Simulation summary

- bare RuAl(110), surface Ru atom (bonded to 6 Al and 4 Ru, and to Cl of the adsorbate; 0.1 Å above the adsorbate-free surface's top heavy atom; one of 2 alike) beside reacted SiH2Cl2 (split into ClSi (on Ru), 2 × H (on Ru) and Cl (on Al and Ru)), coverage 1.00 per nm²: RPBE ΔSCF on r²SCAN+rVV10 geometries (remark: its lab check passed, but had no case like this; other products may be lower) core-level Ru 3d5/2 binding-energy shift (relative to the substrate's own line) 0.00 eV